Calculated properties

With LDA, we obtain for HgPO2I in P2_1/m, #11 a CBM effective mass of 0.83 m_0.
With r2SCAN, we obtain for CaAl2ZrO6 in R3, #146 (remark: doubtful) a CBM effective mass of 2.26 m_0.
With GAM, we obtain for Cs5AgO2Te in P4/mmm a CBM effective mass of 0.47 m_0.
With r2SCAN, we obtain for Ca2Cu4Se3S in Cm, #8 a CBM effective mass of 0.17 m_0.
Calculations on BaYAuTe3 in P2_1/m, #11 with PBEsol (remark: doubtful: the gap is so narrow that the bands may be inverted) yield a CBM effective mass of 0.36 m_0.
With rMS-RPBEl, we obtain for CsKH4N2 in Pm a CBM effective mass of 0.47 m_0.
Calculations on FrInTe2 in P6_3/mmc, #194 with PBEsol (remark: doubtful) yield a CBM effective mass of 0.28 m_0.
Calculations on Ag3TaSe2Te2 in Cmm2, #35 with PBEsol (remark: doubtful) yield a CBM effective mass of 0.99 m_0.
Calculations on Na5CuO4 in C2/m, #12 with r²SCAN+D3(BJ) yield a CBM effective mass of 1.43 m_0.
Calculations on TlInCl4Br2 in P1, #1 with r²SCAN+D3(BJ) yield a CBM effective mass of 0.76 m_0.
With r2SCAN, we obtain for ZnAlAsSe in R3m, #160 a CBM effective mass of 0.14 m_0.
Calculations on SrMgC2O6 in R-3 with r2SCAN yield a CBM effective mass of 1.48 m_0.
Calculations on Be4ZnSe5 in I-4m2 with PBEsol yield a CBM effective mass of 0.40 m_0.
Calculations on CaTiV2O8 in I-4m2, #119 with r²SCAN+D3(BJ) yield a CBM effective mass of 1.12 m_0.
With mBEEF, we obtain for Al7P2AsSb4 in R3m a CBM effective mass of 0.18 m_0.
Calculations on Fr2MoOCl5 in I4mm with PBEsol yield a CBM effective mass of 1.82 m_0.